Simulation summary

Cu2SbSe3 [C2/m] | r2SCAN+rVV10 | mean imaginary dielectric constant ε₂ due to interband transitions at wavelengths of 800 to 2500 nm: 9.1